compound, space group, system, method, remark, valence band maximum below the vacuum level [eV]
Sn5GeSe6 (010) surface, C2/m, t_film = 12.5 Å, HSE06, -, 4.80
Al3B2As5, R3m, "(11-20) surface, 7.5 Å film", HSE06, -, 5.59
GaInSe3, P2_1/m, "2D sheet, 1-layer slab", GAM, doubtful, 5.66
Rb2O, R-3m, "(11-20) surface, 4.2 Å film", HSE06, "doubtful: the cells may differ in a second way, such as a distortion that only some of them made, so their differences needn't come from the stated change", 2.29
GaLiSi (110) surface, F-43m, t_film = 22.6 Å, HSE06, -, 4.19
Ga3PAs2 (010) surface, Cmc2_1, t_film = 10.2 Å, optB88-vdW, -, 4.90
ZnCdS2 (010) surface, Cm, t_film = 5.9 Å, HISS, -, 6.90
HgK2Cl4 (010) surface, C2/m, t_film = 10.4 Å, WC, -, 7.10
SrGeN2 (001) surface, P2_1/c, t_film = 13.1 Å, optB88-vdW, -, 3.45
CuYSTe (010) surface, P2_1/c, t_film = 3.7 Å, PBEsol, -, 4.40
ferruccite (sodium fluoroborate), Cmcm, "(100) slab, t_film = 6.8 Å", r2SCAN, -, 9.93
Pb2TaRuO6, R-3, "(11-20) surface, 8.5 Å film", r2SCAN+rVV10, -, 4.96
Hf4ZrS8Te2, -, "neutral Zr-on-Hf antisite (5-fold site) in a sheet, 30-atom cell", MS0, -, 5.29
antimony thiophosphate (110) surface, C222_1, t_film = 10.9 Å, r2SCAN, "doubtful: the cells may differ in a second way, such as a distortion that only some of them made, so their differences needn't come from the stated change", 6.36
Ag2MgSiTe4 (100) surface, I-42m, t_film = 12.6 Å, PBEsol, -, 5.42
Ba2AlSiP, P21/m, "(010) surface, 13.0 Å film", optPBE-vdW, -, 3.13